Simulation summary

CaCu₂O₃ [Pmmn], substitutional Sr impurity at the Ca site (Sr_Ca), 1 in 8 | DFT-r2SCAN | density of electronic states g(E) within roughly 0.4 eV on either side of the Fermi level 0.267 states/eV per atom
Al₃Ti [I4/mmm], substitutional Nb impurity at the Al site (Nb_Al) (site 3 of 5), 8.33% Nb | DFT-HSE06 | density of electronic states g(E) within roughly 0.4 eV on either side of the Fermi level 0.289 states/eV per atom
hexagonal Si₂Ta, substitutional Au impurity at the Ta site (Au_Ta), 5.56% Au | DFT-PBEsol | density of electronic states g(E) within roughly 0.4 eV on either side of the Fermi level 0.310 states/eV per atom
AlB2-type B₂Sc [P6/mmm] | AM05 | density of electronic states g(E) within roughly 0.4 eV on either side of the Fermi level 0.302 states/eV per atom
HfZrCS [P63mc], I substituting for S, 1 in 8 | DFT (LDA) (remark: doubtful) | density of electronic states g(E) within roughly 0.4 eV on either side of the Fermi level 0.264 states/eV per atom
CHf₂Sb [R3̄m], substitutional Ge impurity at the Sb site (Ge_Sb), 1 in 7 | DFT-PBEsol | density of electronic states g(E) within roughly 0.4 eV on either side of the Fermi level 0.549 states/eV per atom
Ag₆CaIn₆ [C2/m], neutral In-site vacancy (V_In) (site 2 of 3), 26-atom cell | r2SCAN+SOC | density of electronic states g(E) within roughly 0.4 eV on either side of the Fermi level 0.344 states/eV per atom
Al₄RhRu₃ [P4/mmm], substitutional Cd impurity at the Al site (Cd_Al) (next to 4 Rh and 4 Ru), 1 in 16 | TM | density of electronic states g(E) within roughly 0.4 eV on either side of the Fermi level 0.623 states/eV per atom
Ag₄Ge₃SnSr₂ [P4̄m2], neutral Ge-site vacancy (V_Ge) (5-fold site), 30-atom cell | DFT-r2SCAN | density of electronic states g(E) within roughly 0.4 eV on either side of the Fermi level 0.418 states/eV per atom
TiTaO4 [Cmm2] | BEEF-vdW | density of electronic states g(E) within roughly 0.4 eV on either side of the Fermi level 0.374 states/eV per atom | DOS spin polarization near E_F 60.21 % | maximum spin magnetic moment on a single atom 0.827 μB
4Hb-TaSe2 [P63/mmc], Si substituting for Se (site 1 of 2), 1 in 24 | DFT-r2SCAN | density of electronic states g(E) within roughly 0.4 eV on either side of the Fermi level 0.507 states/eV per atom
As₃P₂SbSc₆ [P1̄], substitutional Ge impurity at the As site (Ge_As) (site 1 of 2), 1 in 9 | DFT-PBEsol | density of electronic states g(E) within roughly 0.4 eV on either side of the Fermi level 0.208 states/eV per atom
TaIr [Pmma], W substituting for Ta (site 1 of 2), 1 in 12 | r2SCAN+rVV10 | density of electronic states g(E) within roughly 0.4 eV on either side of the Fermi level 0.682 states/eV per atom
MnTiVSe4 [P1], Hf substituting for Ti, 1 in 4 | DFT-PBEsol (remark: doubtful: it relaxed to a cell whose proportions differ from the given one's by over 8%) | density of electronic states g(E) within roughly 0.4 eV on either side of the Fermi level 0.491 states/eV per atom | total magnetization of the cell 0.059 μB | maximum spin magnetic moment on a single atom 3.784 μB
Ba₈CuPd₃ [R3̄m], neutral interstitial Pd (Pdᵢ), 24-atom cell | SCAN+rVV10 | density of electronic states g(E) within roughly 0.4 eV on either side of the Fermi level 0.652 states/eV per atom
Hf4S4SeTe3 [P3m1], Br substituting for S (site 2 of 4), 1 in 12 | mBEEF | density of electronic states g(E) within roughly 0.4 eV on either side of the Fermi level 0.310 states/eV per atom
AlBa₄GaO₂Sr₂ [I4/mmm] | DFT-r2SCAN | density of electronic states g(E) within roughly 0.4 eV on either side of the Fermi level 0.646 states/eV per atom | VRH shear modulus G 21.53 GPa | Young's modulus (Voigt–Reuss–Hill average) 54.07 GPa | Poisson's ratio ν_H in the Hill approximation 0.256 | aggregate compressional wave velocity V_P 3.771 km s⁻¹ | polycrystalline shear wave velocity 2.161 km s⁻¹
AgHf₂Zn₂ [P4/mbm], neutral interstitial N atom (Nᵢ), 30-atom cell | DFT (LDA) | density of electronic states g(E) within roughly 0.4 eV on either side of the Fermi level 0.575 states/eV per atom
Rh₃Zn [R3̄m], substitutional Au impurity at the Zn site (Au_Zn) (site 2 of 2), 1 in 9 | DFT-r2SCAN | density of electronic states g(E) within roughly 0.4 eV on either side of the Fermi level 1.131 states/eV per atom
Cu₁₀Sn₃ [P6₃/m] | SOGGA | density of electronic states g(E) within roughly 0.4 eV on either side of the Fermi level 0.230 states/eV per atom
YZn₉Zr₂ [C2/m], substitutional Sc impurity at the Zr site (Sc_Zr), 1 in 6 | DFT-r2SCAN | density of electronic states g(E) within roughly 0.4 eV on either side of the Fermi level 0.614 states/eV per atom
Mg4Rh2AuCu [R-3m], In substituting for Mg (14-fold site), 1 in 16 | DFT-HSE06 | density of electronic states g(E) within roughly 0.4 eV on either side of the Fermi level 0.320 states/eV per atom
Sr5Pt2Sn [Fmmm], Ag substituting for Pt, 1 in 8 | HSE12s | density of electronic states g(E) within roughly 0.4 eV on either side of the Fermi level 0.528 states/eV per atom
Al₂GaInSb₄ [P4̄2m], neutral interstitial Sb (Sbᵢ), 32-atom cell | DFT-r2SCAN | density of electronic states g(E) within roughly 0.4 eV on either side of the Fermi level 0.383 states/eV per atom